Calculated properties

Crystal	Symmetry	Case	Functional	Electron effective mass [electron masses]
Cu2InScO4	#164	-	r2SCAN meta-GGA	0.52
Hf2Zr4Ni3Pt3Ge6	#115	under +2.25% shear between [100] and [001]	r2SCAN+SOC	0.63